DFT results

InMgSr3 (Cmcm) was studied in DFT (r2SCAN), where its DOS near EF (about ±0.2 eV) equals 0.636 states/eV per atom. Within hybrid DFT (HSE06), a SnRhSr(100) slab (P4/nmm) (13.4 Å thick) is found to have a DOS near EF (about ±0.2 eV) of 0.430 states/eV per atom. A (100)-oriented slab of Pt5Ti (thickness ≈ 10 Å, Ir substituted for the outermost Pt) was studied in DFT (r2SCAN), where its DOS near EF (about ±0.2 eV) equals 1.105 states/eV per atom. Within DFT (PBEsol), a Cu3LaP2(100) slab (C2/m) (6.6 Å thick) is found to have a DOS near EF (about ±0.2 eV) of 0.414 states/eV per atom.